Simulation summary

Pt2MgCa2 (space group Immm), r2SCAN-optimized geometry with lattice parameters a < b < c; r2SCAN meta-GGA; ballistic conductance per area (across the (001) plane) 0.382 ×10¹⁵ S/m²; ballistic conductance per area (across the (100) plane) 0.523 ×10¹⁵ S/m²; ballistic conductance per area (across the (010) plane) 0.558 ×10¹⁵ S/m²; ballistic conductance per area (across the (110) plane) 0.547 ×10¹⁵ S/m²; ballistic conductance per area (across the (101) plane) 0.524 ×10¹⁵ S/m²; ballistic conductance per area (across the (011) plane) 0.527 ×10¹⁵ S/m²
α-cristobalite SiO2(101) with 4.9 Q3 silanols (single Si-OH) per nm², reaction O-WF5* + Si2H6 → O-WHF4* + SiH2(SiH3)F (ligand swap with a co-reactant; following O-H* + WF6 → O-WF5* + HF; the grafted W is bonded to one O of the surface), surface supercell of 1.63 nm²; transition-state theory on rev-vdW-DF2//r2SCAN+rVV10 (remark: not checked against measurements); log10 of the rate of crossing the barrier in s⁻¹ (from the gas at 1 Torr, per free site, 100 °C) -10.1; log10 of the rate of crossing the barrier in s⁻¹ (from the gas at 1 Torr, per free site, 200 °C) -7.8; log10 of the rate of crossing the barrier in s⁻¹ (from the gas at 1 Torr, per free site, 300 °C) -6.3; log10 of the rate of crossing the barrier in s⁻¹ (from the gas at 1 Torr, per free site, 400 °C) -5.2; log10 of the rate constant of crossing the barrier in s⁻¹ (from the adsorbed state, 100 °C) -3.0; log10 of the rate constant of crossing the barrier in s⁻¹ (from the adsorbed state, 200 °C) 0.0
gas-phase reaction PhMe → cyclo[CCHCHCHCHCH] + CH3; a collision-limit estimate on PBE0-D3(BJ) with Lindemann falloff (remark: not checked against measurements); log10 of an upper bound on the rate constant in s⁻¹ (300 °C, in 100 Pa of N2) -20.4
AlH(CH3)2Cl* + CoCl* → AlH(CH3)Cl* + Co(CH3)Cl* step on the (110) surface of CoAl with mixed Al/Co termination; harmonic transition-state theory on r2SCAN+rVV10//rev-vdW-DF2 (remark: the same calculation in rev-vdW-DF2 missed its lab check on barriers; the energy of spin polarization is rev-vdW-DF2's; only an estimate, as no saddle converged; the slab's lower magnetic state isn't used; further bonds break past the saddle); log10 of the backward rate constant in s⁻¹ (300 °C, per site at unit coverages) 4.7
a-Si3N4 with 4.3 NH2/nm² and 4.3 NH/nm², tetrakis(dimethylamido)molybdenum adsorbed on a full inhibitor layer of acetic acid (bound by AcOH + NH2* → C2H3O2* + NH3; 4.3 per nm²), supercell area of 1.16 nm²; optB88-vdW//r2SCAN+rVV10 (remark: not checked against measurements; one patch of a glass that a learned potential made; the slab has a lower form); molecular adsorption energy (negative if bound) -0.94 eV
the reaction cyclo[CCCH2CH2CHCHCH2CH2]* + O* → cyclo[CCCH2CH2CHCHCH2CH]* + OH* on Ru(0001); harmonic transition-state theory on r2SCAN+rVV10//rev-vdW-DF2 (remark: the same calculation in rev-vdW-DF2 missed its lab check on barriers); log10 of the forward rate constant in s⁻¹ (200 °C, per site at unit coverages) -2.4; log10 of the forward rate constant in s⁻¹ (300 °C, per site at unit coverages) 0.3; log10 of the forward rate constant in s⁻¹ (400 °C, per site at unit coverages) 2.2; log10 of the backward rate constant in s⁻¹ (300 °C, per site at unit coverages) 3.5
the gas-phase dissociative electron attachment e⁻ + FNO2 → FNO⁻ (much stretched) + O; CCSD(T)//ωB97X-D3(BJ) (remark: not checked against measurements); thermochemical threshold energy at 0 K 1.55 eV
nickel monoaluminide (space group Pm-3m), Pt_Ni at the (112) APB, one half-crystal displaced by 1/2[11-1] relative to the other; r2SCAN meta-GGA; Bader charge of Pt (on the site nearest the fault plane) -2.87 e; distance from Pt to its nearest atom (on the site nearest the fault plane) 2.542 Å; Bader charge of Pt (far from the fault) -3.09 e; distance from Pt to its nearest atom (far from the fault) 2.546 Å; relaxation volume (far from the fault) 5.8 Å³
diamond cubic Si (space group Fd-3m), B on Si's site next to interstitial Fe, charge 0, spin 3/2, about C3v symmetry, nucleus: Si with 1 B at 2.13 Å, 3 Si at 2.37 to 2.47 Å and 1 Fe at 2.56 Å, 2.56 Å from the atom with the most spin, mean of 3 alike; HSE06 hybrid DFT; net spin on the atom (in its Voronoi cell) 0.005 electrons; net s spin on the atom (in its PAW sphere) 0.001 electrons; net p spin on the atom (in its PAW sphere) 0.001 electrons; net d spin on the atom (in its PAW sphere) 0.001 electrons
Zr-doped polar orthorhombic HfO2 (Pca2₁) with Zr on 25% of cation sites, unstressed, one Hf24Zr8O64 SQS, uniform polarization inversion, polar → tetragonal → reversed polar; r2SCAN+rVV10 (remark: this method missed its lab check; real films switch at far lower fields); intrinsic coercive field from the path's steepest slope (forward) 17.3 MV/cm; intrinsic coercive field from the path's steepest slope (backward) 17.2 MV/cm
elementary step SiN* → N* + Si* on the Si-terminated Mo3Si(110) slab; harmonic transition-state theory on rev-vdW-DF2 (remark: this method missed its lab check on barriers); log10 of the forward rate constant in s⁻¹ (200 °C) 4.9; log10 of the forward rate constant in s⁻¹ (300 °C) 6.3; log10 of the forward rate constant in s⁻¹ (400 °C) 7.3; log10 of the backward rate constant in s⁻¹ (300 °C, per site at unit coverages) 9.4
AlN(0001) slab in which three of every four top aluminum atoms carry NH2 and the fourth carries NH3, reaction N-H* + Ru(tmm)(CO)3 → N-Ru(CO)3(tmm·H)* (with one of the surface's NH2 pulled off it and onto the Ru in the product's settled form, so that the unit has no bond to the surface; Ru(tmm)(CO)3 = tricarbonyl(trimethylenemethane)ruthenium), 1.00 nm² slab cell, gas phase at 10 Pa; transition-state theory on ωB97M-V//r2SCAN+rVV10 (remark: r2SCAN+rVV10 missed its lab check on sticking probabilities; a lower path may exist; a product has no bond to the surface, and might desorb; other bonds change too; the polar slab has an unscreened field; the product can fall back, so it assumes a further step that takes 1 s; with estimated vibrations); log10 of the net rate per site in s⁻¹, ignoring competing reactions (150 °C) -30.2; log10 of the net rate per site in s⁻¹, ignoring competing reactions (250 °C) -26.9; log10 of the net rate per site in s⁻¹, ignoring competing reactions (350 °C) -24.6; log10 of the net rate per site in s⁻¹, ignoring competing reactions (450 °C) -22.9
the gas-phase dissociation RhCp(NH3)⁻ (rearranged) → RhCp⁻ + NH3; ωB97M-V//ωB97X-D3(BJ) (remark: not checked against measurements; the ion is at best metastable; a dipole-bound anion wouldn't show in this basis); dissociation energy at 0 K 0.46 eV
the reaction Ir(EtCp)(cod)* → Ir(cyclo[C(CHCH3)CHCHCHCH])(cod)* + H* on Ir(111) precovered with 1.2 (EtCp) per nm², 1.61 nm² cell, cod: 1,5-cyclooctadiene; rev-vdW-DF2 (remark: the barrier may be too high, as the path starts above the reactants' lowest state); C-H distance in the transition state (breaking bond) 1.54 Å; magnitude of the transition state's imaginary frequency (rigid slab) 841 cm-1; net Bader charge on the adsorbate in the transition state 0.11 e; zero-point correction to the forward barrier -0.19 eV
bare monoclinic ZrO2(-111), surface Zr atom (bonded to 6 O, and to O of the adsorbate; 0.8 Å below the adsorbate-free surface's top heavy atom; one of 2 alike) beside intact adsorbed acetic acid, coverage 0.75 per nm²; r2SCAN ΔSCF on r2SCAN+rVV10 geometries (remark: its lab check passed, but had no case like this; its calibration, in a metal, may not carry over; at best metastable, as a reacted form is lower; less sure for a transition metal in a compound); core-level Zr 3d5/2 binding energy (from the vacuum level of the adsorbate-free surface, calibrated to one measured line) 186.64 eV
cubic yttrium(III) oxide (space group Ia-3), oxygen-site chlorine, most stable geometry for each charge state; DD-r2SCAN (remark: the supercell may bias an open shell's anisotropy; not checked against measurements); slope of the formation energy with tensile biaxial strain in the (001) plane (charge -1, Fermi level at the valence band top, minimum over orientations) -184 meV/%; slope of the formation energy with tensile biaxial strain in the (001) plane (charge -1, Fermi level at the valence band top, maximum over orientations) -122 meV/%; slope of the formation energy with tensile strain under uniaxial stress along [110] (charge -1, Fermi level at the valence band top, minimum over orientations) -127 meV/%; slope of the formation energy with tensile strain under uniaxial stress along [110] (charge -1, Fermi level at the valence band top, maximum over orientations) -22 meV/%
hydroxylated β-Ga2O3(010) surface (initially 5.8 terminal OH nm⁻² and 5.8 bridging OH nm⁻²) at an adsorbed HF coverage of 4.4 nm⁻², reaction HF(g) → HF(surface, split or whole), cell area 1.37 nm²; r2SCAN+rVV10 (remark: not checked against measurements); mean reaction energy (from zero up to this coverage) -1.36 eV; mean reaction energy (from 2.9 per nm² up to this coverage) -1.34 eV
gaseous TaFCl2, name: dichlorofluorotantalum; B2GP-PLYP-D3(BJ)//ωB97X-D3(BJ) (remark: not checked against measurements; a ground state's spin is unsure); vertical ionization energy 7.80 eV; adiabatic ionization energy 7.69 eV; vertical electron affinity 1.04 eV; adiabatic electron affinity 1.20 eV
gaseous MoCp2F, name: bis(cyclopentadienyl)fluoromolybdenum; ωB97M-V//ωB97X-D3(BJ) (remark: not checked against measurements; spin-contaminated); vertical ionization energy 6.24 eV
4H-carborundum, carbon-site chromium, Cr_C at the k site of the 4H polytype, relaxed off-site to a vacancy-interstitial-like geometry, +1 charge state with 3 unpaired electrons, 1×10²⁰ defects cm⁻³, without free-carrier scattering; PBEsol (partly with r2SCAN force constants) + T-matrix and Boltzmann transport (remark: the same calculation in r2SCAN missed its lab check on dopants that give free carriers; the defect's scattering is probably a little low; leaves out scattering by the defect's spin or reorientation; from a small supercell, whose images affect the defect strongly); mean phonon-defect scattering rate (2 THz) 1.3 ns⁻¹; mean phonon-defect scattering rate (3 THz) 26 ns⁻¹; mean phonon-defect scattering rate (4 THz) 160 ns⁻¹; mean phonon-defect scattering rate (6 THz) 160 ns⁻¹; mean phonon-defect scattering rate (8 THz) 200 ns⁻¹; mean phonon-defect scattering rate (12 THz) 170 ns⁻¹
ion-pair production in the gas phase (e + ScI2(OH) → ScI(OH)⁺ + I⁻ + e); CCSD(T)//ωB97X-D3(BJ) (remark: not checked against measurements); thermochemical threshold energy at 0 K 7.38 eV
InPtSr (space group Pnma), relaxed using the r2SCAN functional, b the shortest axis and c the longest; HSE06 hybrid DFT; ballistic conductance per area (across the (001) plane) 0.301 ×10¹⁵ S/m²; ballistic conductance per area (across the (100) plane) 0.339 ×10¹⁵ S/m²; ballistic conductance per area (across the (010) plane) 0.505 ×10¹⁵ S/m²; ballistic conductance per area (across the (110) plane) 0.490 ×10¹⁵ S/m²; ballistic conductance per area (across the (101) plane) 0.325 ×10¹⁵ S/m²; ballistic conductance per area (across the (011) plane) 0.468 ×10¹⁵ S/m²
aqueous Si(OH)3-C(SiH3)3 + OH⁻ reaction (Si-C bond broken, SiC or SiCO cluster model), with 3 extra explicit water molecules and 1 M etchant, via an associative route; PBE0-D3(BJ)/SMD//B3LYP-D4 (remark: this method missed its lab check); Gibbs energy barrier at 25 °C (largest rise from the reactants or any minimum reached first) 68.0 kJ/mol; log10 of the Eyring rate per bond in s⁻¹ (25 °C, 1 mol/L of etchant) 0.9
a-Ta2O5 (4.7 OH/nm²), MoO2Cl2 adsorbed on a full inhibitor layer of (dimethylamino)trimethylsilane (bound by SiMe3(NMe2) + H* → SiC3H9* + C2H7N; 3.9 per nm²), 1.27 nm² slab cell, gas phase at 10 Pa; transition-state theory on ωB97M-V//r2SCAN+rVV10 (remark: not checked against measurements; one patch of a glass that a learned potential made; the slab has a lower form; with estimated vibrations); log10 of the equilibrium fractional coverage by the intact molecule, ignoring reactions (400 °C) -10.0
rocksalt hafnium(III) nitride; r2SCAN meta-GGA (remark: not checked against measurements); squared Drude plasma energy 87.1 eV²
the gas-phase dissociative ionization e⁻ + Hf(MeCp)2Me → Hf(MeCp)2⁺ + CH3 + 2 e⁻; PBE0-D3(BJ)//ωB97X-D3(BJ) (remark: not checked against measurements); thermochemical threshold energy at 0 K 8.29 eV
cleavage of chlorine from surface-bound Si2Cl6, with SiCl2SiCl3 and Cl both staying adsorbed, on NbSi2(10-12) terminated by silicon; RPBE//rev-vdW-DF2 (remark: the reactant is unbound in this method, so this means little); activation barrier from the adsorbed reactant 0.71 eV
third intermediate in the aqueous cleavage of the Si-Ge bond of SiH2F-GeH3 (a cluster model of SiGe) by HF2⁻, 3 further explicit waters, etchant at 1 mol/L, associative path; at this point: with the bond broken and a new group on the center; ωB97M-V/SMD//B3LYP-D4; intrinsic atomic orbital charge on the central Si 1.49 e; intrinsic atomic orbital charge on the leaving Ge -0.38 e
interstitial H in amorphous Ga-Zn oxide (Ga:Zn = 1:5), charge -1, with H bonded to Zn at 1.65 Å, Zn at 1.71 Å, and 2.55 Å from the nearest O; r2SCAN meta-GGA (remark: a learned potential made the glass; this method's wavenumbers just missed their lab check); highest harmonic wavenumber of H 1656 cm-1; Bader charge of H -0.46 e
gaseous GaMe(OiPr)⁻, anion of: isopropoxo(methyl)gallium; ωB97M-V//ωB97X-D3(BJ); ground-state spin multiplicity 1
reaction SiH2OCH(CH2N(CH3)2)(CH3)* → SiHOCH(CH2N(CH3)2)(CH3)* + H* on Ni/Si-terminated NiSi(010) (axes b < a < c); r2SCAN+rVV10//rev-vdW-DF2 (remark: the same calculation in rev-vdW-DF2 missed its lab check; further bonds break past the saddle); activation barrier from the adsorbed reactant 0.37 eV
the reaction MoCp(CO)2(NO)(g) + 11 N2O(g) → Mo(s) + 7 CO2(g) + 5/2 H2(g) + 23/2 N2(g); RPBE//rev-vdW-DF2 (remark: this method missed its lab check, putting depositions too far uphill); electronic reaction energy -27.87 eV; reaction free energy with each gas at 1 bar (200 °C) -34.67 eV; reaction free energy with each gas at 1 bar (300 °C) -35.90 eV; reaction free energy with each gas at 1 bar (400 °C) -37.15 eV